DFT results

Q: What does transition-state theory on r2SCAN+rVV10 give for the reaction Zr-O-H* + InMe3 → Zr-O-InMe2* + CH4 (next cycle's ligand exchange; following O-H* + ZrCl4 → O-ZrCl3* + HCl and then O-ZrCl3* + H2O → O-ZrCl2(OH)* + HCl and then O-ZrCl2(OH)* + H2O → O-ZrCl(OH)2* + HCl and then O-ZrCl(OH)2* + H2O → O-Zr(OH)3* + HCl; the grafted Zr is bonded to one O and one OH of the surface) on SiO₂(101) (α-cristobalite, 4.9 single silanols/nm²) (1.63 nm² cell) (remark: this method missed its lab check on barriers)?
A: The lg(r/s⁻¹) per vacant site for reaction from the gas phase at 200 °C and 1 Torr is 3.7, the lg(r/s⁻¹) per vacant site for reaction from the gas phase at 300 °C and 1 Torr is 2.9, the lg(r/s⁻¹) per vacant site for reaction from the gas phase at 400 °C and 1 Torr is 2.4, the log10 k for the surface reaction of the adsorbed reactant (k in s⁻¹, 100 °C) is 5.3, the log10 k for the surface reaction of the adsorbed reactant (k in s⁻¹, 200 °C) is 6.6 and the log10 k for the surface reaction of the adsorbed reactant (k in s⁻¹, 300 °C) is 7.4.